First-principles data

compound; system; method; EA [eV]
ClK; (110) surface slab, thickness ~9 Å, Cs replacing the outermost K atoms; HSE06@PBE; 0.74
GaSe; sheet; LAK; 3.23